DFT results

Calculations on Er2GaNi2 (Immm) with r2SCAN yield an interband part of Im ε(ω) at a photon energy of 0.5 eV of 58, an interband part of Im ε(ω) at a photon energy of 0.75 eV of 40, an interband part of Im ε(ω) at a photon energy of 1 eV of 29, an interband part of Im ε(ω) at a photon energy of 1.25 eV of 29, an interband part of Im ε(ω) at a photon energy of 1.5 eV of 21 and an interband part of Im ε(ω) at a photon energy of 2 eV of 17.
Calculations on CCrGaNb (P-3m1) with r2SCAN yield an interband part of Im ε(ω) at a photon energy of 0.5 eV of 39, an interband part of Im ε(ω) at a photon energy of 0.75 eV of 50, an interband part of Im ε(ω) at a photon energy of 1 eV of 31, an interband part of Im ε(ω) at a photon energy of 1.25 eV of 37, an interband part of Im ε(ω) at a photon energy of 1.5 eV of 24 and an interband part of Im ε(ω) at a photon energy of 2 eV of 21.
With r²SCAN+rVV10, we obtain for CaLa2OSn (P4/mmm) an interband part of Im ε(ω) at a photon energy of 0.5 eV of 41, an interband part of Im ε(ω) at a photon energy of 0.75 eV of 28, an interband part of Im ε(ω) at a photon energy of 1 eV of 19, an interband part of Im ε(ω) at a photon energy of 1.25 eV of 11, an interband part of Im ε(ω) at a photon energy of 1.5 eV of 7.0 and an interband part of Im ε(ω) at a photon energy of 2 eV of 10.
Calculations on InPaTc (C2/m) with r2SCAN yield an interband part of Im ε(ω) at a photon energy of 0.5 eV of 53, an interband part of Im ε(ω) at a photon energy of 0.75 eV of 40, an interband part of Im ε(ω) at a photon energy of 1 eV of 34, an interband part of Im ε(ω) at a photon energy of 1.25 eV of 27, an interband part of Im ε(ω) at a photon energy of 1.5 eV of 30 and an interband part of Im ε(ω) at a photon energy of 2 eV of 24.
Calculations on MgZn2-type CaCd2 with r2SCAN yield an interband part of Im ε(ω) at a photon energy of 0.5 eV of 70, an interband part of Im ε(ω) at a photon energy of 0.75 eV of 43, an interband part of Im ε(ω) at a photon energy of 1 eV of 45, an interband part of Im ε(ω) at a photon energy of 1.25 eV of 36, an interband part of Im ε(ω) at a photon energy of 1.5 eV of 23 and an interband part of Im ε(ω) at a photon energy of 2 eV of 15.
With r2SCAN, we obtain for Ga3Pt2Sr4 (C2/m) an interband part of Im ε(ω) at a photon energy of 0.5 eV of 61, an interband part of Im ε(ω) at a photon energy of 0.75 eV of 49, an interband part of Im ε(ω) at a photon energy of 1 eV of 35, an interband part of Im ε(ω) at a photon energy of 1.25 eV of 22, an interband part of Im ε(ω) at a photon energy of 1.5 eV of 19 and an interband part of Im ε(ω) at a photon energy of 2 eV of 12.
Calculations on LaPdSn2 (P2_1/m) with r2SCAN yield an interband part of Im ε(ω) at a photon energy of 0.5 eV of 42, an interband part of Im ε(ω) at a photon energy of 0.75 eV of 26, an interband part of Im ε(ω) at a photon energy of 1 eV of 17, an interband part of Im ε(ω) at a photon energy of 1.25 eV of 17, an interband part of Im ε(ω) at a photon energy of 1.5 eV of 20 and an interband part of Im ε(ω) at a photon energy of 2 eV of 18.
Calculations on CGeTiV (P-3m1) with r2SCAN yield an interband part of Im ε(ω) at a photon energy of 0.5 eV of 51, an interband part of Im ε(ω) at a photon energy of 0.75 eV of 43, an interband part of Im ε(ω) at a photon energy of 1 eV of 39, an interband part of Im ε(ω) at a photon energy of 1.25 eV of 26, an interband part of Im ε(ω) at a photon energy of 1.5 eV of 24 and an interband part of Im ε(ω) at a photon energy of 2 eV of 17.
With r2SCAN, we obtain for AuGa5Mg (P4/mmm) an interband part of Im ε(ω) at a photon energy of 3 eV of 12 and an interband part of Im ε(ω) at a photon energy of 5 eV of 2.5.
Calculations on CaLa2N (R-3m) with r²SCAN+rVV10 yield an interband part of Im ε(ω) at a photon energy of 3 eV of 3.5 and an interband part of Im ε(ω) at a photon energy of 5 eV of 4.8.
With r²SCAN+rVV10, we obtain for Sb3Te (R-3m) an interband part of Im ε(ω) at a photon energy of 0.5 eV of 87, an interband part of Im ε(ω) at a photon energy of 0.75 eV of 109, an interband part of Im ε(ω) at a photon energy of 1 eV of 64, an interband part of Im ε(ω) at a photon energy of 1.25 eV of 29, an interband part of Im ε(ω) at a photon energy of 1.5 eV of 21 and an interband part of Im ε(ω) at a photon energy of 2 eV of 9.0.
With r2SCAN, we obtain for Sr3Zn11 (Immm) an interband part of Im ε(ω) at a photon energy of 0.5 eV of 101, an interband part of Im ε(ω) at a photon energy of 0.75 eV of 79, an interband part of Im ε(ω) at a photon energy of 1 eV of 50, an interband part of Im ε(ω) at a photon energy of 1.25 eV of 38, an interband part of Im ε(ω) at a photon energy of 1.5 eV of 29 and an interband part of Im ε(ω) at a photon energy of 2 eV of 17.
With r2SCAN, we obtain for Ca2InPt2 (Immm) an interband part of Im ε(ω) at a photon energy of 3 eV of 9.5 and an interband part of Im ε(ω) at a photon energy of 5 eV of 5.4.
Calculations on Ca2Ge4PtRh3 (P-4m2) with r2SCAN yield an interband part of Im ε(ω) at a photon energy of 0.5 eV of 92, an interband part of Im ε(ω) at a photon energy of 0.75 eV of 55, an interband part of Im ε(ω) at a photon energy of 1 eV of 39, an interband part of Im ε(ω) at a photon energy of 1.25 eV of 34, an interband part of Im ε(ω) at a photon energy of 1.5 eV of 24 and an interband part of Im ε(ω) at a photon energy of 2 eV of 9.5.
With r2SCAN, we obtain for NbRh6Sc (Fm-3m) an interband part of Im ε(ω) at a photon energy of 3 eV of 25 and an interband part of Im ε(ω) at a photon energy of 5 eV of 9.7.
Calculations on Mg3Bi (P63/mmc) with r2SCAN yield an interband part of Im ε(ω) at a photon energy of 3 eV of 15 and an interband part of Im ε(ω) at a photon energy of 5 eV of 2.3.
Calculations on B2 AlRh (Pm-3m) with r2SCAN yield an interband part of Im ε(ω) at a photon energy of 3 eV of 12 and an interband part of Im ε(ω) at a photon energy of 5 eV of 4.9.
With r2SCAN, we obtain for Fe3Si (P6_3/mmc) an interband part of Im ε(ω) at a photon energy of 3 eV of 13 and an interband part of Im ε(ω) at a photon energy of 5 eV of 8.1.
Calculations on B11 AgZr (P4/nmm) with r2SCAN yield an interband part of Im ε(ω) at a photon energy of 3 eV of 15 and an interband part of Im ε(ω) at a photon energy of 5 eV of 6.7.
With r2SCAN, we obtain for LaYCu4Sn4 (P4mm) an interband part of Im ε(ω) at a photon energy of 0.5 eV of 71, an interband part of Im ε(ω) at a photon energy of 0.75 eV of 30, an interband part of Im ε(ω) at a photon energy of 1 eV of 20, an interband part of Im ε(ω) at a photon energy of 1.25 eV of 19, an interband part of Im ε(ω) at a photon energy of 1.5 eV of 18 and an interband part of Im ε(ω) at a photon energy of 2 eV of 21.
With r2SCAN, we obtain for B2NiW2 (P4/mbm) an interband part of Im ε(ω) at a photon energy of 0.5 eV of 54, an interband part of Im ε(ω) at a photon energy of 0.75 eV of 39, an interband part of Im ε(ω) at a photon energy of 1 eV of 35, an interband part of Im ε(ω) at a photon energy of 1.25 eV of 29, an interband part of Im ε(ω) at a photon energy of 1.5 eV of 30 and an interband part of Im ε(ω) at a photon energy of 2 eV of 26.
With r2SCAN, we obtain for Ga2Mg (Cmmm) an interband part of Im ε(ω) at a photon energy of 0.5 eV of 152, an interband part of Im ε(ω) at a photon energy of 0.75 eV of 113, an interband part of Im ε(ω) at a photon energy of 1 eV of 78, an interband part of Im ε(ω) at a photon energy of 1.25 eV of 54, an interband part of Im ε(ω) at a photon energy of 1.5 eV of 38 and an interband part of Im ε(ω) at a photon energy of 2 eV of 23.
Calculations on BiPd2Y (Pmmn) with r2SCAN yield an interband part of Im ε(ω) at a photon energy of 3 eV of 11 and an interband part of Im ε(ω) at a photon energy of 5 eV of 11.
With r2SCAN, we obtain for Pt2Sn2Zn3 (P6_3/mmc) an interband part of Im ε(ω) at a photon energy of 3 eV of 13 and an interband part of Im ε(ω) at a photon energy of 5 eV of 7.0.
Calculations on MgScSn4 (I4/mcm) with r2SCAN yield an interband part of Im ε(ω) at a photon energy of 0.5 eV of 114, an interband part of Im ε(ω) at a photon energy of 0.75 eV of 57, an interband part of Im ε(ω) at a photon energy of 1 eV of 39, an interband part of Im ε(ω) at a photon energy of 1.25 eV of 37, an interband part of Im ε(ω) at a photon energy of 1.5 eV of 26 and an interband part of Im ε(ω) at a photon energy of 2 eV of 20.
With r2SCAN, we obtain for Au3Mg2Y3Zn (Amm2) an interband part of Im ε(ω) at a photon energy of 3 eV of 7.3 and an interband part of Im ε(ω) at a photon energy of 5 eV of 6.7.
With r2SCAN, we obtain for AlSi2Zr2 (C2/c) an interband part of Im ε(ω) at a photon energy of 3 eV of 19 and an interband part of Im ε(ω) at a photon energy of 5 eV of 13.
With r2SCAN, we obtain for ScBe5 (P6/mmm) an interband part of Im ε(ω) at a photon energy of 3 eV of 12 and an interband part of Im ε(ω) at a photon energy of 5 eV of 7.9.
With r2SCAN, we obtain for Rh3Sn2 (P-3m1) an interband part of Im ε(ω) at a photon energy of 0.5 eV of 43, an interband part of Im ε(ω) at a photon energy of 0.75 eV of 25, an interband part of Im ε(ω) at a photon energy of 1 eV of 24, an interband part of Im ε(ω) at a photon energy of 1.25 eV of 25, an interband part of Im ε(ω) at a photon energy of 1.5 eV of 24 and an interband part of Im ε(ω) at a photon energy of 2 eV of 18.
With r2SCAN, we obtain for Ni5Y2Zn5 (Pmmm) an interband part of Im ε(ω) at a photon energy of 0.5 eV of 83, an interband part of Im ε(ω) at a photon energy of 0.75 eV of 47, an interband part of Im ε(ω) at a photon energy of 1 eV of 35, an interband part of Im ε(ω) at a photon energy of 1.25 eV of 25, an interband part of Im ε(ω) at a photon energy of 1.5 eV of 18 and an interband part of Im ε(ω) at a photon energy of 2 eV of 11.
With r2SCAN, we obtain for Ga3Mg3Pd (C2/m) an interband part of Im ε(ω) at a photon energy of 0.5 eV of 93, an interband part of Im ε(ω) at a photon energy of 0.75 eV of 66, an interband part of Im ε(ω) at a photon energy of 1 eV of 45, an interband part of Im ε(ω) at a photon energy of 1.25 eV of 38, an interband part of Im ε(ω) at a photon energy of 1.5 eV of 30 and an interband part of Im ε(ω) at a photon energy of 2 eV of 25.
Calculations on Ba3CaCu (Pm-3m) with r2SCAN yield an interband part of Im ε(ω) at a photon energy of 3 eV of 3.8 and an interband part of Im ε(ω) at a photon energy of 5 eV of 2.7.